Computed values

With SOGGA, we obtain for triclinic Tl₃InH₄S₄ [P1] (remark: doubtful: it includes the strain energy of another functional's geometry) an energy of mixing from InHS and TlHS in the P-1 structure of -5.650 meV/atom.